Simulation summary

monoclinic Nb$_3$TaAs$_2$P$_2$ in Cm, -1.2% biaxial strain in the (001) plane; MACE-MPA-0 (machine-learned potential); volume 16 Å³/atom